First-principles data

Sn4S5Se3 [R3m], Bi substituting for Sn (next to 3 S and 3 Se), 1 in 8
functional: PBEsol+D3(BJ)
remark: doubtful: it includes the strain energy of another functional's geometry
substitution energy: 1.2 eV

GeSnO4 [Cmmm]
functional: PBE
lattice constant a: 6.527 Å
lattice constant b: 6.645 Å
cell parameter along the c axis: 3.087 Å
volumetric mass density: 6.334 g cm⁻³
average nearest-neighbor distance ⟨d_NN⟩: 1.952 Å
closest atom–atom distance: 1.909 Å

AlGaScInO6 [Cm]
functional: WC
calculated bandgap: 2.6 eV

Al2InSc2N5 [C2/m], (100) face, 8.8 Å film
functional: LDA
valence band maximum below the vacuum level: 4.3 eV

NiAs-type MgTe [P63/mmc], (10-10) surface, 18.3 Å film
functional: HSEsol
calculated bandgap: 1.8 eV
measured: bulk MgTe (phase not stated): band gap 3.5 eV (approximate value)

Hf2SSe2Te [P3m1], I substituting for S, 1 in 4
functional: r²SCAN+rVV10
remark: doubtful
density of states N(E) averaged over approximately E_F ± 0.4 eV: 0.223 states/eV per atom

ordered Hf0.4Ti0.6N [I4/mmm], neutral V_N center (next to 1 Hf and 5 Ti), 50-atom cell
functional: r²SCAN+D3(BJ)-ATM
density of states N(E) averaged over approximately E_F ± 0.4 eV: 0.376 states/eV per atom

L12 MnPt3 [Pm-3m], (111) surface, 20.1 Å film
functional: LDA
remark: doubtful: it includes the strain energy of another functional's geometry
surface energy per unit area: 2.2 J m⁻²

Sn2TiSe6 [C2/m], nanosheet, 1 layer
functional: LDA
calculated bandgap: 0.0 eV

TiSiCO6 [P2]
functional: LDA+U
calculated bandgap: 3.8 eV

hexagonal tantalum disilicide
functional: vdW-DF-cx
density of states N(E) averaged over approximately E_F ± 0.2 eV: 0.338 states/eV per atom

YScN2 [C2]
functional: PBEsol
remark: doubtful: it includes the strain energy of another functional's geometry
ΔH_f: -1.9 eV/atom

NbTaS2Se2 [P3m1], As_S center (next to 3 Nb), 25% As
functional: optB88-vdW
density of states N(E) averaged over approximately E_F ± 0.4 eV: 0.758 states/eV per atom

cobalt aluminide [R-3m], (10-10) face, 4.6 Å film
functional: PBEsol
surface energy per unit area: 1.8 J m⁻²

InAl3PAs3 [Amm2]
functional: PBEsol
ΔH_f: -0.4 eV/atom

PtK3O2 [P42/mnm], (100) face, 6.3 Å film
functional: SevenNet-0 (machine-learned potential)
surface energy per unit area: 0.3 J m⁻²